orthorhombic Zn2AlO2N (Cmc2_1) by r²SCANh => high-frequency dielectric constant ε_∞ 3.91, lowest optical phonon frequency at Γ 119 1/cm, maximum phonon frequency ω_max at Γ (with NAC) 864 1/cm
AgScS2 (Pnma) by r²SCANh => high-frequency dielectric constant ε_∞ 7.23, lowest optical phonon frequency at Γ -13 1/cm, maximum phonon frequency ω_max at Γ (with NAC) 377 1/cm
Ge3SiS8 (Cc) by r²SCAN => high-frequency dielectric constant ε_∞ 4.78
monoclinic LiN3 (C2/m) by r²SCANh => high-frequency dielectric constant ε_∞ 2.73, lowest optical phonon frequency at Γ 114 1/cm, maximum phonon frequency ω_max at Γ (with NAC) 2339 1/cm
rhombohedral KNa11Al4F24 (R3) by r²SCAN => high-frequency dielectric constant ε_∞ 1.83, lowest optical phonon frequency at Γ 55 1/cm, maximum phonon frequency ω_max at Γ (with NAC) 676 1/cm, average frequency of the IR-active modes 89 1/cm
cubic GeTe by HSEsol => high-frequency dielectric constant ε_∞ 74.77, lowest optical phonon frequency at Γ -118 1/cm, maximum phonon frequency ω_max at Γ (with NAC) 124 1/cm; vs measured: GeTe (R3m): electronic permittivity = 36 (295 K)
orthorhombic CsLuCdSe3 (Cmcm) by HSEsol => high-frequency dielectric constant ε_∞ 5.04, lowest optical phonon frequency at Γ 35 1/cm, maximum phonon frequency ω_max at Γ (with NAC) 228 1/cm
trigonal CaScAsF2 (P3m1) by r²SCAN => high-frequency dielectric constant ε_∞ 5.80, lowest optical phonon frequency at Γ 128 1/cm, maximum phonon frequency ω_max at Γ (with NAC) 470 1/cm, frequency of the softest polar mode 128 1/cm, static birefringence 1.80
tetragonal ZnAl2SnN4 (I-42m) by r²SCAN => high-frequency dielectric constant ε_∞ 5.33, lowest optical phonon frequency at Γ 172 1/cm, maximum phonon frequency ω_max at Γ (with NAC) 798 1/cm, average frequency of the IR-active modes 503 1/cm
triclinic Y7Ac8ScO24 (P-1) by r²SCAN => high-frequency dielectric constant ε_∞ 4.18, lowest optical phonon frequency at Γ 56 1/cm, maximum phonon frequency ω_max at Γ (with NAC) 620 1/cm, average frequency of the IR-active modes 107 1/cm
orthorhombic NiTa2O6 (Pbcn) by HSE06, on the structure from r²SCAN+U => high-frequency dielectric constant ε_∞ 4.53
hexagonal LiSrAsO4 (P6_3) by r²SCAN => high-frequency dielectric constant ε_∞ 2.84, lowest optical phonon frequency at Γ 64 1/cm, maximum phonon frequency ω_max at Γ (with NAC) 909 1/cm, average frequency of the IR-active modes 124 1/cm
BaSr3Mn4O12 (Im-3m) by PBEsol+U, on the structure from r²SCAN+U => high-frequency dielectric constant ε_∞ 12.13
orthorhombic Cs3PO4 (Pnma) by r²SCAN => high-frequency dielectric constant ε_∞ 2.70, lowest optical phonon frequency at Γ 30 1/cm, maximum phonon frequency ω_max at Γ (with NAC) 1034 1/cm
monoclinic GeSiAs2 (Cm) by r²SCAN => high-frequency dielectric constant ε_∞ 5.33, lowest optical phonon frequency at Γ 12 1/cm, maximum phonon frequency ω_max at Γ (with NAC) 514 1/cm, largest eigenvalue of the static dielectric tensor 7.2
triclinic Zn(OH)2·H2O (P1) by r²SCAN => high-frequency dielectric constant ε_∞ 2.39, lowest optical phonon frequency at Γ 76 1/cm, maximum phonon frequency ω_max at Γ (with NAC) 3748 1/cm, average frequency of the IR-active modes 209 1/cm
monoclinic AcAlN2 (P2_1/c) by HSE06 => high-frequency dielectric constant ε_∞ 5.74, lowest optical phonon frequency at Γ 51 1/cm, maximum phonon frequency ω_max at Γ (with NAC) 847 1/cm
Mg3NiO4 (Pm-3m) by HSE06, on the structure from r²SCAN+U => high-frequency dielectric constant ε_∞ 3.54
tetragonal BaZn3S4 (I-42m) by r²SCAN => high-frequency dielectric constant ε_∞ 6.03, lowest optical phonon frequency at Γ 74 1/cm, maximum phonon frequency ω_max at Γ (with NAC) 349 1/cm
IrTaO4 (P21212) by r²SCANh => high-frequency dielectric constant ε_∞ 7.15, lowest optical phonon frequency at Γ 39 1/cm, maximum phonon frequency ω_max at Γ (with NAC) 848 1/cm
triclinic ZrTiTa4O8N4 (P-1) by r²SCANh => high-frequency dielectric constant ε_∞ 6.72, lowest optical phonon frequency at Γ 96 1/cm, maximum phonon frequency ω_max at Γ (with NAC) 855 1/cm
monoclinic GeSbSe2F (C2/m) by HSE06+D3 => high-frequency dielectric constant ε_∞ 10.20, lowest optical phonon frequency at Γ -130 1/cm, maximum phonon frequency ω_max at Γ (with NAC) 372 1/cm, in-plane birefringence 0.677
triclinic CsYSnS4 (P-1) by HSEsol => high-frequency dielectric constant ε_∞ 4.44, lowest optical phonon frequency at Γ 36 1/cm, maximum phonon frequency ω_max at Γ (with NAC) 343 1/cm
rhombohedral Li4Ti3S8 (R-3m) by r²SCAN => high-frequency dielectric constant ε_∞ 15.39, lowest optical phonon frequency at Γ -129 1/cm, maximum phonon frequency ω_max at Γ (with NAC) 410 1/cm
monoclinic FeTi4Ge2TaO16 (C2/m) by PBEsol+U, on the structure from r²SCAN+U => high-frequency dielectric constant ε_∞ 6.67
orthorhombic ThVO3 (Pnma) by HSE06, on the structure from r²SCAN+U => high-frequency dielectric constant ε_∞ 5.10
Te2SO7 (Pmn21) by r²SCAN => high-frequency dielectric constant ε_∞ 3.80
monoclinic Zn2I3Br3 (C2) by r²SCANh => high-frequency dielectric constant ε_∞ 3.83, lowest optical phonon frequency at Γ 33 1/cm, maximum phonon frequency ω_max at Γ (with NAC) 229 1/cm
monoclinic HfP2O7 (P2_1/c) by r²SCAN => high-frequency dielectric constant ε_∞ 2.64, lowest optical phonon frequency at Γ 41 1/cm, maximum phonon frequency ω_max at Γ (with NAC) 1278 1/cm
ZnTa2O6 (P-3) by HSE06 => high-frequency dielectric constant ε_∞ 4.33, lowest optical phonon frequency at Γ 48 1/cm, maximum phonon frequency ω_max at Γ (with NAC) 781 1/cm
Zn2SiO4 phase III by r²SCAN => high-frequency dielectric constant ε_∞ 3.00, lowest optical phonon frequency at Γ 68 1/cm, maximum phonon frequency ω_max at Γ (with NAC) 1031 1/cm
Li5Ag3Ti4O12 (C2/m) by HSE06 => high-frequency dielectric constant ε_∞ 4.97, lowest optical phonon frequency at Γ 61 1/cm, maximum phonon frequency ω_max at Γ (with NAC) 763 1/cm